Task: estimate the PET-OMAD-S (machine-learned potential) result for Li2ClF [P4/mmm] (uniaxial strain ∥ [100]: +1.5%).
Answer: cell volume per atom 12.8 Å³/atom

Q: What does r2SCAN give for Hf2Zr5N7 [C2/m] (C2/m atomic arrangement with 48% mixed pairs)?
A: The cell volume per atom is 11.9 Å³/atom.